a-In–Ga–Zn–O with cation ratio In:Ga:Zn = 1:3:2, O atom (of a hydroxyl; neighbours Zn at 2.00 Å (which has 4 O), Zn at 2.06 Å (4 O), In at 2.26 Å (5 O); H at 1.000 Å; 1.0 Å from the defect) at interstitial H (charge +1; as a hydroxyl; nearest metals Zn at 2.5 Å, In at 2.5 Å, Ga at 2.5 Å, Zn at 2.6 Å and In at 2.7 Å); HSE06 on r²SCAN geometries (remark: such values missed their lab check; a learned potential made the glass); quadrupole coupling C_Q of ¹⁷O: -2.81 MHz; field-gradient asymmetry η: 0.84
m-Hf0.5Zr0.5O2 (010) slab in vacuum (P21/c, 6 cation layers), alternating planes of hafnium and zirconium, uptake of 3 H2O per 27 Å² cell on each face; r²SCAN+rVV10 (remark: the same calculation in HSE06 missed its lab check; some molecules are loosely bound and turn easily; sensitive to the arrangement of H; the k-mesh can miss a band edge); ionisation energy (from the bulk band edge, face with the higher vacuum level): 5.79 eV; ionisation energy (from the bulk band edge, face with the lower vacuum level): 5.72 eV
fcc Ca (No. 225); PBEsol + Boltzmann transport; electron mean free path at 295 K, as ρλ over the phonon-limited resistivity: 12.6 nm; current-weighted electron mean free path at 295 K: 14.3 nm
tungsten-doped monoclinic Hf0.5Zr0.5O2, S.G. P21/c, cation-site fractions 6.25% W and 3.12% compensating vacancies, zero pressure, one Zr15Hf14W2O64 SQS; r²SCAN+rVV10; monoclinic angle: 99.4 degrees; volume per cation site: 34.39 Å³
third intermediate in the aqueous cleavage of the Nb-O bond of NbO(OH)2-ONbO(OH)2 (a cluster model of Nb2O5) by H3PO4, 3 further explicit waters, etchant at 1 mol/L, a path on which the metal first binds the new group; at this point: with the bond whole and a new group other than water on the metal; ωB97M-V/SMD//B3LYP-D4; Nb-O Wiberg bond order (bond to the leaving group): 0.56; intrinsic atomic orbital charge on the central Nb: 1.90 e; intrinsic atomic orbital charge on the leaving O: -0.80 e
Si (No. 227), lithium interstitial at an intrinsic-type stacking fault with (111) fault plane, defect charge +1, most favorable bulk site taken as zero; r²SCAN (VASP) (remark: not checked against measurements); site energy (1.6 Å from the fault's middle, beside 6 Si): -0.146 eV; site energy (4.3 Å from the fault's middle, beside 4 Si): -0.013 eV; site energy (5.1 Å from the fault's middle, beside 4 Si): -0.008 eV; site energy (10.6 Å from the fault's middle, beside 4 Si): 0.000 eV
gaseous BMe2(NSi2H6), name: (disilylamino)dimethylborane; ωB97X-D3(BJ); B-C distance (center to ligand): 1.585 Å; B-N distance: 1.437 Å; C-B-C angle: 118 degrees; C-B-N angle: 121 degrees
glassy HfO2, reaction Hf-O + HCl → Hf-Cl + H-O of one molecule with one Hf-O bond, scission of a representative 2.1 Å bond, with 7 O around the attacked hafnium and 3 Hf around the leaving oxygen, whose other bonds lie 110° and 118° from it; PBE0-D3(BJ) on r²SCAN+rVV10 geometries (remark: a learned potential made the glass; the molecule falls apart with no barrier; the attacked bond doesn't fully break); computed gap of the cell at Γ (in the product): 6.05 eV
methylated silica glass (SiCOH) with equal numbers of methyl groups and Si atoms (simulation cell Si22C22O33H66), reaction Si-CH3 + H2 → Si-H + CH4 of one molecule with one Si-CH3 bond, one typical bond, r = 1.84 Å, θ(Si–C–X) = 111°/111°/111°, nearest neighbors of attacked Si: 3 O and 1 C, of leaving C: 3 H and 1 Si; PBE0-D3(BJ) on r²SCAN+rVV10 geometries (remark: barely checked against measurements; the glass is a bond-switching model; other bonds change too; probably about 0.2 eV too low, to judge by coupled cluster on molecules); transition-state energy (relative to the free gas and the empty glass): 2.99 eV; activation barrier (from the molecule's lowest state beside the bond): 3.11 eV
V_O near the SiO2/Si(110) interface, d = 0.6 Å from interface 2 into a-SiO2, local coordination 2 × Si; HSE06 (remark: one site in one model; one charge is only metastable; not converged with the cell's size; this method missed its lab check); vertical level above valence band of Si (charge +2 to +1): 0.22 eV; relaxation energy after the vertical transition (charge +2 to +1): 0.26 eV; mass-weighted displacement ΔQ between the charge states (+2/+1): 2.4 amu^½ Å
a single Mo adatom on Nb(100); transition-state theory on RPBE with r²SCAN+rVV10's prefactor (remark: the same calculation in r2SCAN+rVV10 missed its lab check on barriers; the saddle is unconfirmed); rate per path of hopping in the easiest direction (25 °C): 6.2e-09 s⁻¹; rate per path of hopping in the easiest direction (100 °C): 9.8e-05 s⁻¹; rate per path of hopping in the easiest direction (250 °C): 6.0 s⁻¹; rate per path of hopping in the easiest direction (400 °C): 2700 s⁻¹
surface reaction SiCl3OC(CH3)(CHC(CH3)(O))(ads) → acac(ads) + SiCl3(ads) on CsCl-type RuSi(110) with Ru/Si termination, acac: acetylacetonate; harmonic transition-state theory on RPBE//rev-vdW-DF2 (remark: a lower, chelated state may have been missed; DFT didn't follow the whole path; the reactant is unbound in this method, so this means little); log10 of the forward rate constant in s⁻¹ (200 °C): 0.2; log10 of the forward rate constant in s⁻¹ (300 °C): 2.4; log10 of the forward rate constant in s⁻¹ (400 °C): 3.9
Cu2O(100) surface bearing 5.6 bridging OH groups per nm², representing the native oxide of copper, reaction [C6H6N]* + Ru(EtCp)2 → EtCp* + [C6H6N]Ru(EtCp) (Ru(EtCp)2 = bis(ethylcyclopentadienyl)ruthenium) at a full inhibitor layer of aniline (bound by aniline + OH* → C6H6N* + H2O; 4.2 per nm²), less one molecule per cell,, 10 Pa gas pressure, 1.43 nm² cell; transition-state theory on rev-vdW-DF2//r²SCAN+rVV10 (remark: not checked against measurements; a surface atom is drawn up, over an unknown barrier; from a constrained structure, not a true saddle; with estimated vibrations); log10 of the rate constant of the reaction from the adsorbed state in s⁻¹ (250 °C): -34.0
CuAl2 (I4/mcm), interstitial Cu; PBEsol + transition-state theory with r²SCAN vibrations (remark: the same calculation in r2SCAN missed its lab check on diffusion in compounds); log10 of the defect's own diffusion coefficient in cm²/s at 300 °C (along c): -7.0
amorphous In-Zn oxide (In:Zn = 5:1), O atom (bonded to 4 In; 3.57 Å from the defect) at interstitial H (charge -1; as H on metal; nearest metals In at 1.9 Å, In at 2.3 Å, Zn at 2.6 Å, Zn at 2.9 Å and In at 3.2 Å); r²SCAN (remark: such values missed their lab check; a learned potential made the glass; usually not the lowest form at this charge); quadrupole coupling C_Q of ¹⁷O: -2.36 MHz; field-gradient asymmetry η: 0.74
Si substituting for Sc at the Σ5 (210)[001] symmetric tilt grain boundary in L12 Al3Sc, solute coverage 0.89 atoms/nm²; LAK + Landauer transport (remark: the same calculation in r2SCAN missed its lab check on pure metals' clean boundaries; may not be converged); specific resistance added to the clean boundary's: 0.31 fΩ m²; specific resistance: 1.87 fΩ m²; mean electron reflection probability: 51.8 %; Landauer conductance per area: 0.2771 ×10¹⁵ S/m²